DFT results

isolated system of one neutral lithium atom and one neutral chromium atom, lowest electronic state found, head-on collision, by centre-of-mass energy by scalar-relativistic LDA (remark: not checked against measurements) => distance of closest approach (at 1 eV) 1.643 Å, distance of closest approach (at 3 eV) 1.428 Å, distance of closest approach (at 10 eV) 1.107 Å, distance of closest approach (at 30 eV) 0.860 Å, distance of closest approach (at 100 eV) 0.615 Å, distance of closest approach (at 300 eV) 0.4167 Å
isolated system of one neutral silicon atom and one neutral osmium atom, lowest electronic state found, head-on collision, by centre-of-mass energy by scalar-relativistic CCSD(T) (remark: not checked against measurements; lacks spin-orbit coupling, which matters here) => distance of closest approach (at 1 eV) 1.666 Å, distance of closest approach (at 3 eV) 1.613 Å, distance of closest approach (at 10 eV) 1.479 Å, distance of closest approach (at 30 eV) 1.286 Å, distance of closest approach (at 100 eV) 1.032 Å, distance of closest approach (at 300 eV) 0.802 Å
isolated system of one neutral silicon atom and one neutral tantalum atom, lowest electronic state found, head-on collision, by centre-of-mass energy by scalar-relativistic LDA (remark: not checked against measurements; lacks spin-orbit coupling, which matters here) => distance of closest approach (at 1 eV) 1.699 Å, distance of closest approach (at 3 eV) 1.639 Å, distance of closest approach (at 10 eV) 1.496 Å, distance of closest approach (at 30 eV) 1.285 Å, distance of closest approach (at 100 eV) 1.028 Å
an isolated pair of neutral V and In atoms, lowest electronic state found, head-on collision, by centre-of-mass energy by scalar-relativistic MP2 (remark: not checked against measurements) => distance of closest approach (at 1 eV) 2.089 Å, distance of closest approach (at 3 eV) 1.914 Å, distance of closest approach (at 30 eV) 1.393 Å, distance of closest approach (at 100 eV) 1.098 Å, distance of closest approach (at 300 eV) 0.836 Å, distance of closest approach (at 1000 eV) 0.606 Å
an isolated pair of neutral B and V atoms, lowest electronic state found, head-on collision, by centre-of-mass energy by scalar-relativistic CCSD(T) (remark: not checked against measurements) => distance of closest approach (at 3000 eV) 0.1853 Å
isolated system of one neutral manganese atom and one neutral molybdenum atom, lowest electronic state found, head-on collision, by centre-of-mass energy by scalar-relativistic r²SCAN (remark: not checked against measurements) => distance of closest approach (at 1 eV) 1.664 Å, distance of closest approach (at 3 eV) 1.533 Å, distance of closest approach (at 10 eV) 1.378 Å, distance of closest approach (at 30 eV) 1.207 Å, distance of closest approach (at 100 eV) 0.991 Å, distance of closest approach (at 300 eV) 0.794 Å
an isolated pair of neutral Na and Ga atoms, lowest electronic state found, head-on collision, by centre-of-mass energy by scalar-relativistic PBE0 (remark: not checked against measurements) => distance of closest approach (at 1 eV) 2.069 Å, distance of closest approach (at 3 eV) 1.800 Å, distance of closest approach (at 10 eV) 1.431 Å, distance of closest approach (at 30 eV) 1.136 Å, distance of closest approach (at 100 eV) 0.876 Å, distance of closest approach (at 300 eV) 0.656 Å
isolated system of one neutral rhodium atom and one neutral iodine atom, lowest electronic state found, head-on collision, by centre-of-mass energy by scalar-relativistic r²SCAN (remark: not checked against measurements) => distance of closest approach (at 1000 eV) 0.717 Å, distance of closest approach (at 3000 eV) 0.518 Å
isolated system of one neutral selenium atom and one neutral rhenium atom, lowest electronic state found, head-on collision, by centre-of-mass energy by scalar-relativistic MP2 (remark: not checked against measurements) => distance of closest approach (at 1000 eV) 0.676 Å
isolated system of one neutral beryllium atom and one neutral bromine atom, lowest electronic state found, head-on collision, by centre-of-mass energy by scalar-relativistic MP2 (remark: not checked against measurements) => distance of closest approach (at 1000 eV) 0.3261 Å, distance of closest approach (at 3000 eV) 0.1928 Å
isolated system of one neutral nitrogen atom and one neutral scandium atom, lowest electronic state found, head-on collision, by centre-of-mass energy by scalar-relativistic PBE0 (remark: not checked against measurements) => distance of closest approach (at 3000 eV) 0.2089 Å
isolated system of one neutral molybdenum atom and one neutral hafnium atom, lowest electronic state found, head-on collision, by centre-of-mass energy by scalar-relativistic PBE0 (remark: not checked against measurements; lacks spin-orbit coupling, which matters here) => distance of closest approach (at 1 eV) 1.772 Å, distance of closest approach (at 3 eV) 1.698 Å, distance of closest approach (at 10 eV) 1.552 Å, distance of closest approach (at 30 eV) 1.372 Å, distance of closest approach (at 100 eV) 1.144 Å
isolated system of one neutral yttrium atom and one neutral niobium atom, lowest electronic state found, head-on collision, by centre-of-mass energy by scalar-relativistic MP2 (remark: not checked against measurements; far from CCSD(T), as second order isn't enough) => distance of closest approach (at 10 eV) 1.583 Å
an isolated pair of neutral Ar and Pd atoms, lowest electronic state found, head-on collision, by centre-of-mass energy by scalar-relativistic Hartree-Fock (remark: not checked against measurements) => distance of closest approach (at 1000 eV) 0.573 Å, distance of closest approach (at 3000 eV) 0.3901 Å
isolated system of one neutral nitrogen atom and one neutral iridium atom, lowest electronic state found, head-on collision, by centre-of-mass energy by scalar-relativistic r²SCAN (remark: not checked against measurements; lacks spin-orbit coupling, which matters here) => distance of closest approach (at 1 eV) 1.276 Å, distance of closest approach (at 3 eV) 1.244 Å, distance of closest approach (at 10 eV) 1.164 Å, distance of closest approach (at 30 eV) 1.036 Å, distance of closest approach (at 100 eV) 0.849 Å
isolated system of one neutral germanium atom and one neutral tungsten atom, lowest electronic state found, head-on collision, by centre-of-mass energy by scalar-relativistic CCSD(T) (remark: not checked against measurements; lacks spin-orbit coupling, which matters here; less sure, as one determinant describes the pair poorly) => distance of closest approach (at 30 eV) 1.389 Å